Calculated properties

Ga1 Mo4 N2 Pt1 (P2/m)
functional: r²SCAN
mass density: 11.03 g/cm3
formation energy with respect to competing phases: 88 meV per atom
cohesive energy: 5.45 eV atom⁻¹
density of states at the Fermi level: 0.55 per eV per atom

Ba3 Nb2 O12 Sr1 Zr2 (P3̄), neutral Zr vacancy (V_Zr)
functional: r²SCAN
net moment change per monovacancy (ΔM_vac): 0.00 Bohr magnetons